Calculated properties

bilayer of GaSe-type GaInTe2 (Te-Ga-In-Te from the bottom) on GaSe-type GaInTe2 (Te-In-Ga-Te from the bottom) in AbbA AbbA stacking, stacking sequence read from the bottom up, capital letters denote anions by HSE06-D3(BJ) on r2SCAN+rVV10 geometries (remark: not checked against measurements; sensitive to the layer spacing, which this method didn't relax) → ΔE_stack w.r.t. AbbA BccB 163.58 meV per unit cell
parallel bilayer GaSe at the midpoint of the sliding path from AbbA BccB to AbbA CaaC, under +2% biaxial strain, stacking listed bottom to top, anions in uppercase by r2SCAN+rVV10 (remark: not checked against measurements) → ΔE_stack w.r.t. AbbA BccB 15.60 meV per unit cell, van der Waals gap (distance between facing atomic planes) 3.392 Å